Calculated properties

## WMnAl2O8 [Cmmm, no. 65], Mg_Al center, 1 in 4
r²SCAN+rVV10 results
net spin moment of the cell: 5.003 μB
largest spin moment on one atom: 2.565 μB

## Sn6CGe5 [P1, no. 1], Si_Ge center (site 5 of 5), 1 in 10
rMS-RPBEl results
remark: doubtful: it includes the strain energy of another functional's geometry
substitution energy: 0.29 eV

## SnGeSe4 [P-42c], neutral Sn-on-Ge antisite, 24-atom cell
r2SCAN results
calculated widest gap near the Fermi level: 0.945 eV
calculated gap between filled and empty levels: 0.945 eV

## RbCuCl3 (rubidium copper trichloride) [I4/mmm, no. 139], (100)-oriented surface, 13.6 Å film
MACE-MPA-0 (machine-learned potential) results
surface energy: 0.08 J/m2

## Ti3VC3 [Cmcm], (001) surface, 10.8 Å film
r2SCAN results
density of states within about 0.2 eV of the Fermi level: 0.481 states/eV per atom

## BiSr3S4 [I4/mmm, no. 139], (100)-oriented surface, 15.0 Å film
MS0 results
remark: doubtful
work function: 2.06 eV

## Sc2Mn2CSi2 [I4/mmm]
PBEsol results
volume: 13.5 Å³/atom

## CdPb2SeTe2 [P3m1, no. 156], (11-20)-oriented surface, 10.9 Å film
PET-MAD-S 1.6 (machine-learned potential) results
surface energy: 0.30 J/m2

## Ni2Pt [Cmcm, no. 63], (001)-oriented surface, 9.2 Å film
r²SCAN+rVV10 results
remark: doubtful: it includes the strain energy of another functional's geometry
surface energy: 2.70 J/m2

## Pd3Ta [Pmmn, no. 59]
PET-OMat-S (machine-learned potential) results
lowest optical phonon at the zone centre (negative if imaginary): 94.51 cm⁻¹

## ordered Mg0.25Zn0.75Se [P-43m, no. 215], neutral V_Mg center, 32-atom cell
LDA results
remark: doubtful: the moment doesn't fit the electron count, so bands are partly filled on this k-mesh
calculated widest gap near the Fermi level: 1.364 eV
calculated gap between filled and empty levels: 0.000 eV

## Al4Au3Ca2Si2 [Cmmm, no. 65], (110)-oriented surface, 4.1 Å film
MS0 results
remark: doubtful
work function: 3.97 eV